vdW-DF2 predicts that LuCu4Ga (Cmmm) (remark: doubtful: it includes the strain energy of another functional's geometry) has an E_form of -0.1 eV/atom. r²SCAN predicts that KSrBi (F-43m) has an average volume per atom of 45 Å³ per atom.